Computed values

- Sr2CaF6 [Immm]: DD-r2SCANH with spin-orbit coupling excess of the smallest direct bandgap over the fundamental bandgap at the DD-r2SCANH level 0.09 eV